With HSE06 hybrid DFT, we obtain for Nb<sub>3</sub>TaC<sub>2</sub>N<sub>2</sub> [P-6m2, no. 187] (remark: doubtful: it includes the strain energy of another functional's geometry) an E<sub>form</sub> of -0.94 eV/atom. With r2SCAN meta-GGA, we obtain for Mg<sub>2</sub>Ge<sub>3</sub> [Pnnm, no. 58] an E<sub>form</sub> of 0.11 eV/atom.